Calculated properties

Within TASK on r2SCAN geometries, Zn2SnO4 (P4122), with 12.5% of Sn replaced by Sb (1.5 × 10^21 cm^-3) (periodic array of neutral dopants, at the undoped r2SCAN lattice, no spin-orbit coupling) (remark: the same calculation in HSE06 missed its lab check) is found to have a computed E_g(doped) − E_g(undoped), taken between host-like band edges of -0.157 eV.